DD-PBE0 on HSE06 geometries predicts that lanthanum substituting for hafnium in ferroelectric orthorhombic HfO2 (charge +1, spin 1, about C1 symmetry, nucleus: Hf with 7 O at 2.02 to 2.30 Å, 5.13 Å from the atom with the most spin, mean of 2 alike) (remark: a lower, rearranged state exists; the defect's images may have set the spin's place; the electron may be partly the host's own) has an integrated spin magnetization in the atom's Voronoi volume of -0.011 electrons. r2SCAN on HSE06 geometries gives a chlorine–aluminum defect pair (Cl_C–Al_Si) in 4H-SiC (P63mc, #186) (4H polytype, charge -1, spin 1/2, on the hexagonal site of C and the quasi-cubic site of Si, about C1 symmetry, nucleus: C with 4 Si at 1.84 to 1.90 Å, 1.84 Å from the atom with the most spin) an integrated spin magnetization in the atom's Voronoi volume of 0.030 electrons.